Computed values

Calculations on gaseous HfMe(NMe2)2 (name: bis(dimethylamido)(methyl)hafnium) with binary-encounter-Bethe (BEB) theory on G0W0 levels//ωB97X-D3(BJ) (remark: not checked against measurements) yield a total electron-impact ionization cross section at 50 eV of 25.9 Å², a total electron-impact ionization cross section at 70 eV of 26.9 Å², a total electron-impact ionization cross section at 100 eV of 25.8 Å², a total electron-impact ionization cross section at 200 eV of 20.1 Å², a total electron-impact ionization cross section at 500 eV of 11.7 Å² and a total electron-impact ionization cross section at 1000 eV of 7.03 Å². With r²SCAN on HSE06 geometries, we obtain for N on O's site next to interstitial Li in monoclinic HfO2 [P21/c] (charge -1, spin 1/2, on the O site with 4 Hf at a mean 2.20 Å, about C1 symmetry, nucleus: N with 1 Li at 2.04 Å and 4 Hf at 2.13 to 2.23 Å, part of the defect, 3.95 Å from the atom with the most spin) (remark: this charge is never the stable one) a quadrupole coupling eQVzz/h of ¹⁴N of 0.53 MHz and a net spin on the atom (in its Voronoi cell) of 0.003 electrons. Calculations on TaCl<sub>5</sub>(ads) on Al<sub>3</sub>Ta(110) (Al-term., 7.2 CH<sub>3</sub>/nm² preadsorbed) (1.4 nm² surface supercell) with optB88-vdW//rev-vdW-DF2 (remark: the same calculation in rev-vdW-DF2 missed its lab check on clean surfaces; an adsorbed state may be short-lived; the layer has a lower arrangement that the search missed; it binds differently on the clean surface) yield a change in adsorption energy from the clean surface (positive if weaker) of 1.70 eV. With HSE06 ΔSCF on r²SCAN+rVV10 geometries, we obtain for a surface Ge atom (bonded to 3 Ge, and to O of the adsorbate; 0.7 Å below the adsorbate-free surface's top heavy atom) beside intact adsorbed AlMe2(OiPr) on clean Ge(100)-p(2×2) surface with asymmetric dimers (coverage = 0.78/nm2) (remark: its lab check passed, but had no case like this; a 3p hole stands in for the 3d one) a core-level Ge 3d5/2 binding energy (from the vacuum level of the adsorbate-free surface, calibrated to one measured line) of 34.22 eV and a core-level Ge 3d5/2 binding-energy shift (relative to the substrate's own line) of 0.40 eV.